DFT results

We ran OFR2 on Ca<sub>4</sub>Al<sub>2</sub>N [I4<sub>1</sub>/amd] and found that its density of states within about 0.4 eV of the Fermi energy is 0.361 states/eV per atom. We ran hybrid DFT (HSE06) on Be2SeTe [I-42d] and found that its volume is 19.6 A^3/atom.